compound	system	theory	remark	log10 of the equilibrium site occupancy (fraction of sites) by the intact molecule at 250 °C, neglecting reactions
amorphous HfO2 with 6.7 OH per nm²	tetrakis(dimethylamido)hafnium adsorbed on a full inhibitor layer of butyl(dimethylamino)dimethylsilane (bound by SiMe2(nBu)(NMe2) + H* → SiC6H15* + C2H7N; 2.5 per nm²), less one molecule per cell,, 1.19 nm² cell, gas at 10 Pa	transition-state theory on optB88-vdW//r2SCAN+rVV10	not checked against measurements; one patch of a glass that a learned potential made; with estimated vibrations	-12.3